Os2SnB (Pmmn) by DFT (r2SCAN) → heat of formation 0.1 eV/atom
CoBTe3 (C2/m) by r2SCAN+rVV10 → heat of formation 0.0 eV/atom
Eu2Y2Se5 (C2/c) by DFT (r2SCAN) → heat of formation -2.3 eV/atom
Mo3Ge2 (molybdenum germanide) (C2/m) by DFT (r2SCAN) → heat of formation -0.1 eV/atom
Zr-Ti-Mn compound Zr3Ti2Mn3 (P6mm) by DFT (r2SCAN) → heat of formation -0.1 eV/atom
Ca2SnI3 (calcium tin iodide) (P3m1) by r2SCAN+rVV10 → heat of formation -1.5 eV/atom
Sn3NbTe5 (tin niobium telluride) (I-4) by r2SCAN+rVV10 → heat of formation -0.3 eV/atom
Zr4AlGe (zirconium aluminum germanide) (I422), non-spin-polarized by DFT (r2SCAN) → heat of formation -0.6 eV/atom
BeW2N4 (R3m) by DFT (r2SCAN) → heat of formation -0.6 eV/atom
SrCo2GeO6 (P-1), no spin by r2SCAN+U → heat of formation -1.9 eV/atom
Ni3GaP3 (nickel gallium phosphide) (I4/mmm) by r2SCAN+rVV10 → heat of formation -0.3 eV/atom
Mn22GaB6 (manganese gallium boride) (F-43m) by DFT (r2SCAN) → heat of formation -0.1 eV/atom
VCoRuSi (vanadium cobalt ruthenium silicide) (P4/nmm) by DFT (r2SCAN) → heat of formation -0.5 eV/atom
RbInSiO4 (R-3) by r2SCANh → heat of formation -2.3 eV/atom
Th4C5 (I-42d) by DFT (r2SCAN) → heat of formation -0.3 eV/atom
TaNbSb2 (C2/m) by r2SCAN+rVV10 → heat of formation -0.3 eV/atom
Sr2Hf3S8 (strontium hafnium sulfide) (C2/m) by r2SCAN+rVV10 → heat of formation -2.0 eV/atom
ferroelectric potassium dihydrogen phosphate by DFT (r2SCAN) → heat of formation -2.0 eV/atom [observed: KH2PO4 (I-42d): formation enthalpy -2.0318 eV/atom (298 K)]
Al2WO5 (aluminum tungsten oxide) (C2/m) by DFT (r2SCAN) → heat of formation -2.8 eV/atom
CuIr2O6 (copper iridium oxide) (P42/mnm) by r2SCAN+U+rVV10 → heat of formation -0.9 eV/atom
Ti-Mo-Mn compound TiMoMn4 (F-43m) by DFT (r2SCAN) → heat of formation 0.0 eV/atom
GaSiSb (R-3m) by r2SCAN+rVV10 → heat of formation 0.0 eV/atom
ZnHfWO6 (zinc hafnium tungsten oxide) (R3) by r2SCANh → heat of formation -2.6 eV/atom
V2RuGe6 (vanadium ruthenium germanide) (C222) by DFT (r2SCAN) → heat of formation -0.1 eV/atom